MnCoAl2 (space group I4/mmm); r²SCAN; bulk modulus B_0 140 GPa
Ge4Te3S (space group R3m); r2SCAN+rVV10; bulk modulus B_0 39 GPa
Al3NiHf2 (space group R-3m); r²SCAN; bulk modulus B_0 140 GPa
MgCa2O3 (space group P-3m1); r²SCAN; bulk modulus B_0 129 GPa